DFT results

We ran r2SCAN on a (11-20)-oriented surface of hafnium indium carbide (Hf2InC) (R3m, no. 160) (8.2 Å thick) and found that its electron work function is 3.4 eV.